Simulation summary

Calculations on tetragonal rutile vanadium dioxide (-2.25% [110] uniaxial strain, lateral dimensions fixed) with HSE12 yield a net spin moment of 0.33 μ_B/atom.

Calculations on Sn₂CdTe₃ (space group No. 139) with DFT (LDA) yield an average DOS within approximately ±0.2 eV of the Fermi level of 0.191 states/eV per atom.

With DFT (LDA), we obtain for Ba₃N (space group No. 67) an average DOS within approximately ±0.2 eV of the Fermi level of 1.142 states/eV per atom.

Calculations on Co₄VHf₃ (space group No. 123) ((001) in-plane biaxial strain of -2%) with DFT-PBEsol yield a volume of 14.2 Å³/atom.

With DFT (r2SCAN), we obtain for ZnAu₂PdY₄ (space group No. 166) (same cell size and shape as Y₄PdCu₂Zn) an elastic stiffness coefficient c33 of 169.0 GPa, an elastic stiffness coefficient c44 of 37.24 GPa, a νH of 0.340, a polycrystalline longitudinal elastic wave velocity vl of 4.249 km/s, a vt (polycrystal) of 2.095 km/s and a ΘD (elastic) of 252.2 K.

Calculations on CoRh₂Nb (space group No. 40) with hybrid DFT (HSE06) (remark: without LO-TO splitting) yield a highest phonon wavenumber at q = 0 (without LO–TO splitting) of 271 cm-1.

With r²SCAN+rVV10, we obtain for SnClI (space group No. 62) an E_f of -1.01 eV atom⁻¹.

With DFT (LDA), we obtain for CdNaF₃ (space group No. 161) an E_f of -2.77 eV atom⁻¹.

With DFT (r2SCAN), we obtain for TaBiCa₂O₆ (space group No. 38) a D_calc of 4.442 g/cm3, an average nearest-neighbour interatomic distance of 2.008 Å, a lattice constant a of 7.444 Å, a lattice parameter b of 5.979 Å, a unit cell dimension c of 9.510 Å and an average nearest-neighbor distance at the 11-coordinate Ca site of 3.121 Å.

With MVS, we obtain for C₁₁H₂₄Cl₆Ga₂Te₂ (space group No. 2) an electron effective mass m* of 2.94 mₑ.

Calculations on C₄H₁₁NO₂Te (space group No. 31) with r²SCAN+rVV10 yield a hole effective mass mh* harmonically averaged over directions of 1.500 mₑ.

Calculations on InAl₅P₂As₄ (space group No. 156) (ε_[1-100] = -1%, uniaxial) with DFT (r2SCAN) yield an electron effective mass m* of 0.34 mₑ.